Ag₅In₂Sn₂ (No. 2) by PBEsol (remark: without LO-TO splitting) => ω_max(Γ) 146 cm⁻¹
CrMn₂Ni (No. 225) by PET-OMat-S (machine-learned potential) (remark: without LO-TO splitting) => ω_max(Γ) 226 cm⁻¹
In₂SeS (No. 186) by rVV10 (remark: without LO-TO splitting) => ω_max(Γ) 260 cm⁻¹
RuIrO₄ (No. 109) by SevenNet-0 (machine-learned potential) (remark: without LO-TO splitting) => ω_max(Γ) 632 cm⁻¹
GdCuO₂ (No. 166) by rigid-ion Morse (force field) (remark: doubtful: it relaxed to a cell whose proportions differ from the given one's by over 8%; without LO-TO splitting) => ω_max(Γ) 718 cm⁻¹
SrVZnF₆ (No. 149) by PBEsol (remark: without LO-TO splitting) => ω_max(Γ) 433 cm⁻¹
TaRuCoZn (F-43m) by SevenNet-0 (machine-learned potential) (remark: without LO-TO splitting) => ω_max(Γ) 176 cm⁻¹
BaGaSnSb3 (P21/m) by PET-OMAD-S (machine-learned potential) (remark: doubtful: it relaxed to a cell whose proportions differ from the given one's by over 8%; without LO-TO splitting) => ω_max(Γ) 180 cm⁻¹
TiRuRhAl (F-43m) by PET-OMAD-S (machine-learned potential) (remark: without LO-TO splitting) => ω_max(Γ) 320 cm⁻¹
Ag3Zn2F8 (C2/m) by PET-MAD-S 1.6 (machine-learned potential) (remark: without LO-TO splitting) => ω_max(Γ) 442 cm⁻¹
Y₅CuIn₄ (No. 123) by PET-OMat-S (machine-learned potential) (remark: without LO-TO splitting) => ω_max(Γ) 146 cm⁻¹
Sc₄O₅ (No. 87) by MACE-MPA-0 (machine-learned potential) (remark: without LO-TO splitting) => ω_max(Γ) 415 cm⁻¹
Rb₂CdSnTe₄ (No. 121) by PET-OMAD-S (machine-learned potential) (remark: without LO-TO splitting) => ω_max(Γ) 188 cm⁻¹
RbK₃Na₂As₂ (No. 156) by PET-OMat-S (machine-learned potential) (remark: without LO-TO splitting) => ω_max(Γ) 153 cm⁻¹
Sc4FeTe (C2/c) by SevenNet-l3i5 (machine-learned potential) (remark: without LO-TO splitting) => ω_max(Γ) 265 cm⁻¹
half-Heusler TaCoSn by PET-OMat-S (machine-learned potential) (remark: without LO-TO splitting) => ω_max(Γ) 246 cm⁻¹
YCuO₃ (No. 57) by MACE-MPA-0 (machine-learned potential) (remark: without LO-TO splitting) => ω_max(Γ) 623 cm⁻¹
AgCuF6 (R-3) by SevenNet-0+D3(BJ) (machine-learned potential) (remark: without LO-TO splitting) => ω_max(Γ) 397 cm⁻¹
Nb5Pd4Au (P4/mmm) by PET-OMAD-S (machine-learned potential) (remark: without LO-TO splitting) => ω_max(Γ) 210 cm⁻¹
Ta₁₁Nb (No. 65) by PBEsol (remark: without LO-TO splitting) => ω_max(Γ) 195 cm⁻¹
Y₃ScIn₄ (No. 123) by MACE-MPA-0 (machine-learned potential) (remark: without LO-TO splitting) => ω_max(Γ) 161 cm⁻¹
Cd₃Zn₂Se₂Te₃ (No. 160) by Stillinger-Weber (force field) (remark: without LO-TO splitting) => ω_max(Γ) 293 cm⁻¹
Ba₂CaBiO₆ (No. 148) by PBEsol (remark: without LO-TO splitting) => ω_max(Γ) 620 cm⁻¹
NaAg4Cl5 (I4/mmm) by PBEsol (remark: without LO-TO splitting) => ω_max(Γ) 204 cm⁻¹